First-principles data

With rev-vdW-DF2, we obtain for an ordered monolayer of the phosphonic acid C8H19O3P (R-PO(OH)2 → RPO3H* + ½ H2, R = octyl) on bare (001) face of tetragonal W<sub>2</sub>N adopting the β-Mo<sub>2</sub>N structure (3.64 molecules per nm², 2 per cell) (remark: not checked against measurements) a bare-substrate work function of 4.23 eV. Calculations on an ordered monolayer of the alcohol C12H26O (R-OH → RO* + ½ H2, R = dodecyl) on bare Ir(111) (4.49 molecules per nm², 2 per cell) with BEEF-vdW on rev-vdW-DF2 geometries (remark: not checked against measurements) yield a bare-substrate work function of 5.72 eV. With optB88-vdW on rev-vdW-DF2 geometries, we obtain for an ordered monolayer of the phosphonic acid C4H11O3P (R-PO(OH)2 → RPO3H* + ½ H2, R = butyl) on bare Rh(111) surface (4.6 molecules per nm², 2 per cell) (remark: not checked against measurements; noisy by about 0.05 eV) a bare-substrate work function of 5.46 eV. With BEEF-vdW on rev-vdW-DF2 geometries, we obtain for an ordered monolayer of the carboxylic acid C7HF5O2 (R-COOH → RCOO* + ½ H2, R = pentafluorophenyl) on bare Al(111) surface (4.15 molecules per nm², 2 per cell) (remark: not checked against measurements) a bare-substrate work function of 4.27 eV. Calculations on an ordered monolayer of the amine C10H6F17N (R-NH2 → RNH2*, R = 1H,1H,2H,2H-perfluorodecyl) on bare Pt(111) (3.75 molecules per nm², 1 per cell) with optB88-vdW on rev-vdW-DF2 geometries (remark: not checked against measurements; noisy by about 0.05 eV) yield a bare-substrate work function of 5.98 eV. Calculations on an ordered monolayer of the carboxylic acid C11H5F17O2 (R-COOH → RCOO* + ½ H2, R = 1H,1H,2H,2H-perfluorodecyl) on bare Pd(111) surface (2.54 molecules per nm², 1 per cell) with r2SCAN+rVV10 on rev-vdW-DF2 geometries (remark: not checked against measurements; r2SCAN+rVV10's magnetism here may be an artefact) yield a bare-substrate work function of 5.34 eV. Calculations on an ordered monolayer of the carboxylic acid C7HF5O2 (R-COOH → RCOO* + ½ H2, R = pentafluorophenyl) on bare W(110) surface (3.54 molecules per nm², 2 per cell) with BEEF-vdW on rev-vdW-DF2 geometries (remark: not checked against measurements) yield a bare-substrate work function of 5.07 eV. With r2SCAN+rVV10 on rev-vdW-DF2 geometries, we obtain for an ordered monolayer of the amine C4H11N (R-NH2 → RNH2*, R = butyl) on clean β-Mo<sub>2</sub>N(001) (5.54 molecules per nm², 1 per cell) (remark: not checked against measurements; r2SCAN+rVV10's magnetism here may be an artefact) a bare-substrate work function of 3.81 eV. Calculations on an ordered monolayer of the carboxylic acid C12H24O3 (R-COOH → RCOO* + ½ H2, R = 11-hydroxyundecyl) on bare Co(0001) surface (4.76 molecules per nm², 1 per cell) with optB88-vdW on rev-vdW-DF2 geometries (remark: not checked against measurements; noisy by about 0.05 eV) yield a bare-substrate work function of 5.24 eV. Calculations on an ordered monolayer of the phosphonic acid C8H19O3P (R-PO(OH)2 → RPO3H* + H*, R = octyl, H* on a surface anion) on bare (110) surface of RuO<sub>2</sub> (5.1 molecules per nm², 2 per cell) with rev-vdW-DF2 (remark: not checked against measurements; r2SCAN+rVV10's magnetism here may be an artefact) yield a bare-substrate work function of 5.70 eV. With BEEF-vdW on rev-vdW-DF2 geometries, we obtain for an ordered monolayer of the carboxylic acid C8H8O2 (R-COOH → RCOO* + ½ H2, R = benzyl) on bare (110) surface of RuAl (3.19 molecules per nm², 2 per cell) (remark: not checked against measurements; r2SCAN+rVV10's magnetism here may be an artefact) a bare-substrate work function of 4.91 eV. With optB88-vdW on rev-vdW-DF2 geometries, we obtain for an ordered monolayer of the carboxylic acid C19H38O2 (R-COOH → RCOO* + ½ H2, R = octadecyl) on clean θ-TaN(0001) slab terminated in Ta (4.48 molecules per nm², 1 per cell) (remark: not checked against measurements; noisy by about 0.05 eV) a bare-substrate work function of 5.27 eV. Calculations on an ordered monolayer of the phosphonic acid C7H9O3P (R-PO(OH)2 → RPO3H* + ½ H2, R = benzyl) on bare Ag(111) surface (3.47 molecules per nm², 1 per cell) with optB88-vdW on rev-vdW-DF2 geometries (remark: not checked against measurements; noisy by about 0.05 eV) yield a bare-substrate work function of 4.82 eV. Calculations on an ordered monolayer of the thiol C4H10S (R-SH → RS* + ½ H2, R = butyl) on bare Ti(0001) surface (3.85 molecules per nm², 2 per cell) with BEEF-vdW on rev-vdW-DF2 geometries (remark: not checked against measurements; r2SCAN+rVV10's magnetism here may be an artefact) yield a bare-substrate work function of 4.53 eV. Calculations on an ordered monolayer of the phosphonic acid C4H11O3P (R-PO(OH)2 → RPO3H* + ½ H2, R = butyl) on bare Cu(110) surface (3.19 molecules per nm², 2 per cell) with optB88-vdW on rev-vdW-DF2 geometries (remark: not checked against measurements; noisy by about 0.05 eV) yield a bare-substrate work function of 4.76 eV. Calculations on an ordered monolayer of the thiol C11H24OS (R-SH → RS* + ½ H2, R = 11-hydroxyundecyl) on bare Ta(110) surface (5.21 molecules per nm², 2 per cell) with optB88-vdW on rev-vdW-DF2 geometries (remark: not checked against measurements; noisy by about 0.05 eV) yield a bare-substrate work function of 4.99 eV.